{"compound": "N DB with three Ga back bonds near the Si3N4/GaN interfaces on the polar faces", "system": "0.8 Å into the GaN from interface 2, the N face, (000-1), of GaN against Si3N4, total charge 0, reaction: N• + H2 → N-H + H", "method": "HSE06", "remark": "one path at one site in one model; not checked against measurements", "E(separated products) − E(separated reactants) [eV]": -0.36}
{"compound": "SiO2 on biaxially strained Si0.75Ge0.25(110) (in-plane lattice constant of Si)", "system": "Si dangling bond (backed by three Si, a centre of the Pb family) near the interface, 0.9 Å into the Si0.75Ge0.25 from interface 1, total charge 0, reaction: Si• + HCl → Si-Cl + H", "method": "HSE06", "remark": "one path at one site in one model; not checked against measurements", "E(separated products) − E(separated reactants) [eV]": 0.83}
{"compound": "near-interface Si dangling-bond defect (two Ge neighbors, one O neighbor) in HfO2/SiO2/strained Si0.75Ge0.25(001) (lattice-matched in plane to Si)", "system": "0.4 Å into the Si0.75Ge0.25 from interface 4, the lower (001) face of Si0.75Ge0.25 against SiO2, total charge 0, reaction: Si• + HCl → Si-Cl + H", "method": "HSE06", "remark": "one path at one site in one model; not checked against measurements", "E(separated products) − E(separated reactants) [eV]": 0.20}